Computed values

C dangling bond with three Si neighbors and an added H atom near the 4H-SiC(11-20)/SiO2 interface, depth 0.9 Å in 4H-SiC, interface 2 | HSE06 (remark: one site in one model; a lower structure may be missing; this method missed its lab check) | binding energy (positive if bound) relative to interstitial H 6.8 Å into the 4H-SiC (Fermi level at the VBM of 4H-SiC) 2.64 eV | binding energy (positive if bound) relative to interstitial H 6.8 Å into the 4H-SiC (Fermi level at mid-gap of 4H-SiC) 4.21 eV | binding energy (positive if bound) relative to interstitial H 6.8 Å into the 4H-SiC (Fermi level at the CBM of 4H-SiC) 1.95 eV